perovskite SrZrO3 with 1 Zr substituting for Sr and 1 Sr vacancy per 8 formula units, lowest-energy supercell configuration found, free of stress, orthorhombic Pmm2, pseudocubic cell edges a ≤ b ≤ c, single domain at 0 K, clamped cell by DFT (PBEsol) (remark: the same calculation in r2SCAN+rVV10 missed its lab check; the cell is polar, so this may be a frozen ferroelectric's response) → mean static permittivity 39.1, static permittivity along a 54.9, static permittivity along b 31.7, static permittivity along c 30.6
tetragonal Hf0.5Zr0.5O2 (P42/nmc) with anion-sublattice substitution of 3.12% N and 3.12% F, zero external stress, random alloy modelled by one Hf16Zr16O60N2F2 SQS by DFT-LDA (remark: the same calculation in r2SCAN+rVV10 missed its lab check; the tetragonal cell is distorted, and is tetragonal only on average) → mean static permittivity (at fixed strain) 37.0, lowest principal static permittivity (at fixed strain) 20.7, middle principal static permittivity (at fixed strain) 41.6, highest principal static permittivity (at fixed strain) 48.6
a (111) superlattice of perovskite BaTiO3 and BaSnO3, 3 and 1 cation planes in turn, stress-free, space group C2, pseudocubic axes a ≤ b ≤ c, single domain at 0 K and fixed strain by r2SCAN+rVV10 with PBEsol's Born charges and ε∞ (remark: this method missed its lab check; a very soft mode makes the permittivity uncertain normal to the layers; functionals disagree on whether it's polar; the cell is polar, so this may be a frozen ferroelectric's response) → mean static permittivity 281, static permittivity normal to the layers 116, static permittivity along a 660, static permittivity along b 90.0, static permittivity along c 90.0
HfO2:Si,Ce (3.12 and 3.12 cat%, respectively) in the monoclinic P21/c phase, zero external stress, random alloy modelled by one Hf30SiCeO64 SQS by HSE06 hybrid DFT → mean static permittivity (at fixed strain) 17.3, lowest principal static permittivity (at fixed strain) 14.8, middle principal static permittivity (at fixed strain) 17.4, highest principal static permittivity (at fixed strain) 19.6
barium and tantalum co-doped tetragonal-phase HfO2 (P42/nmc), at 6.25% and 12.5% of cation sites, respectively, zero external stress, random alloy modelled by one Hf26Ta4Ba2O64 SQS by r2SCAN meta-GGA (remark: the same calculation in r2SCAN+rVV10 missed its lab check; the tetragonal cell is distorted, and is tetragonal only on average) → mean static permittivity (at fixed strain) 32.8, lowest principal static permittivity (at fixed strain) 25.7, middle principal static permittivity (at fixed strain) 34.6, highest principal static permittivity (at fixed strain) 38.2
La,F-codoped t-Hf0.5Zr0.5O2 (P42/nmc) with 12.5% La on the cation sublattice and 6.25% F on the anion sublattice, zero external stress, random alloy modelled by one Hf14Zr14La4O60F4 SQS by DFT-LDA (remark: the same calculation in r2SCAN+rVV10 missed its lab check; the tetragonal cell is distorted, and is tetragonal only on average) → mean static permittivity (at fixed strain) 30.6, lowest principal static permittivity (at fixed strain) 25.2, middle principal static permittivity (at fixed strain) 30.0, highest principal static permittivity (at fixed strain) 36.8
SrO:Ba (rock salt, 2 Ba_Sr in 16 f.u.), one quasi-random cell, stress-free, space group Fmmm, pseudocubic axes a ≤ b ≤ c, single domain at 0 K and fixed strain by DFT-LDA (remark: the same calculation in r2SCAN+rVV10 missed its lab check) → mean static permittivity 22.6, static permittivity along a 22.5, static permittivity along b 22.5, static permittivity along c 23.0
monoclinic (P21/c) Hf0.5Zr0.5O2 with Ga on 3.12% of the cation sites, Sc on 3.12% of the cation sites and compensating vacancies on 1.56% of the O sites, stress-free, one quasi-random Hf15Zr15GaScO63 cell by r2SCAN+rVV10 → mean static permittivity (at fixed strain) 18.5, lowest principal static permittivity (at fixed strain) 15.6, middle principal static permittivity (at fixed strain) 19.5, highest principal static permittivity (at fixed strain) 20.5
Hf0.5Zr0.5O2 (polar orthorhombic, No. 29) doped with Al on 6.25% of cation sites and H on 3.12% of anion sites, zero external stress, random alloy modelled by one Hf15Zr15Al2O62H2 SQS by HSE06 hybrid DFT → mean static permittivity (at fixed strain) 23.1, static permittivity along the long axis a (at fixed strain) 19.3, static permittivity along b (at fixed strain) 24.8, static permittivity along the polar axis c (at fixed strain) 25.2
praseodymium-doped Hf0.5Zr0.5O2, monoclinic P21/c polymorph, 12.5% cation-site substitution, 3.12% of O sites vacant as compensation, zero external stress, random alloy modelled by one Hf14Zr14Pr4O62 SQS by r2SCAN meta-GGA → mean static permittivity (at fixed strain) 19.6, lowest principal static permittivity (at fixed strain) 16.7, middle principal static permittivity (at fixed strain) 20.2, highest principal static permittivity (at fixed strain) 21.8
tetragonal (P42/nmc) HfO2 with Al on 9.38% of the cation sites and V on 9.38% of the cation sites, stress-free, one quasi-random Hf26Al3V3O64 cell by r2SCAN meta-GGA (remark: the same calculation in r2SCAN+rVV10 missed its lab check; the tetragonal cell is distorted, and is tetragonal only on average) → mean static permittivity (at fixed strain) 26.7, lowest principal static permittivity (at fixed strain) 17.6, middle principal static permittivity (at fixed strain) 25.5, highest principal static permittivity (at fixed strain) 36.9
monoclinic (P21/c) Hf0.5Zr0.5O2 with Ta on 12.5% of cation sites and N on 6.25% of anion sites, zero external stress, random alloy modelled by one Hf14Zr14Ta4O60N4 SQS by DFT-LDA → mean static permittivity (at fixed strain) 19.7, lowest principal static permittivity (at fixed strain) 16.1, middle principal static permittivity (at fixed strain) 21.1, highest principal static permittivity (at fixed strain) 21.8
polar orthorhombic (Pca2_1) ZrO2, La on 6.25% of cation sites, Sc on 6.25% of cation sites, compensating O vacancies on 3.12% of O sites, zero external stress, random alloy modelled by one Zr28La2Sc2O62 SQS by r2SCAN+rVV10 (remark: a more distorted form of the stress-free polar phase is lower) → mean static permittivity (at fixed strain) 26.1, static permittivity along the long axis a (at fixed strain) 22.2, static permittivity along b (at fixed strain) 26.0, static permittivity along the polar axis c (at fixed strain) 30.2
tetragonal (P42/nmc) ZrO2 with Ca on 6.25% of the cation sites and Nb on 12.5% of the cation sites, stress-free, one quasi-random Zr26Nb4Ca2O64 cell by r2SCAN meta-GGA (remark: the same calculation in r2SCAN+rVV10 missed its lab check; the tetragonal cell is distorted, and is tetragonal only on average; the cell is held, and may deform if free; linear only in small fields; functionals disagree widely) → mean static permittivity (at fixed strain) 53.7, lowest principal static permittivity (at fixed strain) 19.1, middle principal static permittivity (at fixed strain) 60.1, highest principal static permittivity (at fixed strain) 81.8
perovskite SrZrO3 with 2 K for Sr and 1 O vacancy per 8 formula units, lowest-energy configuration found, zero stress, space group Pm, pseudocubic axes a ≤ b ≤ c, single-domain response at 0 K and constant strain by DFT (PBEsol) (remark: the same calculation in r2SCAN+rVV10 missed its lab check; the cell is polar, so this may be a frozen ferroelectric's response) → mean static permittivity 35.1, static permittivity along a 37.0, static permittivity along b 33.8, static permittivity along c 34.7
polar o-HfO2 with 6.25% of the cations replaced by La and 1.56% of the O sites left vacant as compensation, (001) film, 0% biaxial strain, one Hf30La2O63 SQS by r2SCAN meta-GGA (remark: not checked against measurements) → mean static permittivity (at fixed strain) 22.7, static permittivity normal to the film (at fixed strain) 23.8, mean optical permittivity 4.68, static permittivity along the long axis a (at fixed strain) 20.4, static permittivity along b (at fixed strain) 24.1, static permittivity along the polar axis c (at fixed strain) 23.8